According to PBE, SnGeSe4 (I-4, #82) (+0.75% biaxial strain in the (001) plane) has a calculated VBM–CBM gap of 1.42 eV.